Simulation summary

## Zr2Ti3VC6 (P4/mmm)
DFT-HSE06 results
enthalpy of formation: -0.8 eV/atom

## cubic Au$_{2}$SnIn (Fm$\bar{3}$m)
rMS-RPBEl results
remark: doubtful: it includes the strain energy of another functional's geometry
enthalpy of formation: -0.1 eV/atom

## tetragonal PtPdSi (P4/nmm)
r2SCAN-L results
enthalpy of formation: -0.5 eV/atom

## tetragonal Pd$_{3}$CuZn$_{2}$ (P4/mmm)
MACE-MPA-0 (machine-learned potential) results
enthalpy of formation: -0.4 eV/atom

## cubic Nb$_{6}$GePt (Pm$\bar{3}$)
SG4 results
enthalpy of formation: -0.4 eV/atom

## orthorhombic Hf$_{2}$ZrGa$_{3}$ (Cmmm)
r2SCAN+rVV10 results
remark: doubtful: it includes the strain energy of another functional's geometry
enthalpy of formation: -0.5 eV/atom

## orthorhombic Hg$_{3}$MgSeTe$_{3}$ (Pmm2)
PET-MAD-S 1.6+D3(BJ) (machine-learned potential) results
enthalpy of formation: -0.4 eV/atom

## LaCu2Zn3 (P6/mmm)
DFT-HSE06 results
remark: doubtful: it includes the strain energy of another functional's geometry
enthalpy of formation: -0.3 eV/atom

## tetragonal Y$_{4}$CS$_{3}$ (I4/mmm)
PET-OMAD-S (machine-learned potential) results
enthalpy of formation: -1.8 eV/atom

## monoclinic Mg$_{2}$CoZn$_{2}$Cd (C2/m)
PET-OMat-S (machine-learned potential) results
enthalpy of formation: -0.1 eV/atom

## cubic Ni$_{6}$Zn$_{2}$C (Fm$\bar{3}$m)
revTPSS results
enthalpy of formation: -0.2 eV/atom

## monoclinic Lu$_{2}$AlGaN$_{4}$ (C2/m)
DFT-PBEsol results
enthalpy of formation: -1.2 eV/atom

## orthorhombic Rb$_{4}$AlGa$_{3}$Si$_{2}$Ge$_{2}$ (Imm2)
DFT-HSE06 results
enthalpy of formation: -0.1 eV/atom

## Ru4Al3Si (Pmmm)
DFT-r2SCAN results
enthalpy of formation: -0.7 eV/atom

## tetragonal MoNi$_{2}$Al (P4/mmm)
DFT-PBEsol results
enthalpy of formation: -0.3 eV/atom

## cubic CaYPdAg (F$\bar{4}$3m)
DFT-PBEsol results
enthalpy of formation: -0.5 eV/atom

## Y2ScIn2 (Immm)
TM results
remark: doubtful: it includes the strain energy of another functional's geometry
enthalpy of formation: -0.4 eV/atom

## Sr2AlNbO6 (I4/m)
DFT-PBEsol results
enthalpy of formation: -3.1 eV/atom

## MgHfO3 (Cmcm)
DFT-PBEsol results
enthalpy of formation: -3.1 eV/atom

## tetragonal V$_{2}$NiCu (P4/mmm)
DFT-PBEsol results
enthalpy of formation: 0.0 eV/atom

## orthorhombic BTeF (Amm2)
PET-MAD-S 1.6+D3(BJ) (machine-learned potential) results
enthalpy of formation: -1.1 eV/atom

## V4GaPb (P4/mmm)
DFT-r2SCAN results
enthalpy of formation: 0.0 eV/atom

## rhombohedral MgMn$_{2}$Zn$_{4}$O$_{7}$ (R3m)
DFT-PBEsol results
remark: not the ground state
enthalpy of formation: -1.5 eV/atom

## TiTaCu2 (P2/m)
DFT (LDA) results
remark: doubtful: it includes the strain energy of another functional's geometry
enthalpy of formation: 0.2 eV/atom